Within PBEsol, antiperovskite AlLa3C is found to have a density of states within about 0.2 eV of the Fermi energy of 0.804 states/eV per atom.
Zn5LiNi (P4/mmm) was studied in PBEsol, where its density of states within about 0.2 eV of the Fermi energy equals 0.368 states/eV per atom, its GH equals 29.56 GPa, its Young's modulus E in the Hill approximation equals 79.55 GPa, its elastic stiffness constant C11 equals 164.1 GPa, its elastic stiffness constant C12 equals 12.00 GPa and its elastic stiffness constant C13 equals 77.61 GPa.
Ti2Se (P63/mmc) was studied in r2SCAN+SOC, where its density of states within about 0.2 eV of the Fermi energy equals 0.659 states/eV per atom.
ordered YFe2Si1.5Ge0.5 (Amm2) (+1.2% biaxial strain in the (001) plane) was studied in WC, where its density of states within about 0.2 eV of the Fermi energy equals 0.780 states/eV per atom.
AlB2-type ZrB2 (P6/mmm) (+0.5% biaxial strain in the (10-10) plane) was studied in r²SCAN, where its density of states within about 0.2 eV of the Fermi energy equals 0.098 states/eV per atom, its E_strain equals 0.960 meV per atom and its average in-plane stress (tensile positive) equals 2.971 GPa.
PtAl3 (Pm-3m) was studied in PBEsol, where its density of states within about 0.2 eV of the Fermi energy equals 0.437 states/eV per atom and its Fermi velocity averaged over the Fermi surface equals 6.768 10⁵ m/s.
AgAuNi2 (Fm-3m) was studied in AM05, where its density of states within about 0.2 eV of the Fermi energy equals 1.425 states/eV per atom, its Fermi velocity averaged over the Fermi surface equals 1.871 10⁵ m/s, its degree of spin polarisation around EF equals -44.48 % and its max. atomic spin moment ms equals 0.206 μB.
Within LDA, RuPb (Pm-3m) (remark: doubtful) is found to have a density of states within about 0.2 eV of the Fermi energy of 0.295 states/eV per atom.
ordered Sn0.25Ge0.75 (R-3m) (+3% uniaxial strain along [11-20], other dimensions held) was studied in HSE12, where its density of states within about 0.2 eV of the Fermi energy equals 0.024 states/eV per atom, its E_strain equals 8.657 meV per atom and its uniaxial tensile stress (negative in compression) equals 3.500 GPa.
Within TPSS, ZnCuPt2 (P4/mmm) is found to have a density of states within about 0.2 eV of the Fermi energy of 0.454 states/eV per atom and a Fermi velocity averaged over the Fermi surface of 5.838 10⁵ m/s.
Within LDA, ordered Ti0.5Zr0.5SnSb (P4mm) is found to have a density of states within about 0.2 eV of the Fermi energy of 0.499 states/eV per atom.
Within HSE06, AgPdSr2 (P4/mmm) is found to have a density of states within about 0.2 eV of the Fermi energy of 0.395 states/eV per atom, a Fermi velocity averaged over the Fermi surface of 7.044 10⁵ m/s, a GH of 15.73 GPa, a Young's modulus E in the Hill approximation of 40.62 GPa, an elastic stiffness constant C11 of 58.10 GPa and an elastic stiffness constant C12 of 21.01 GPa.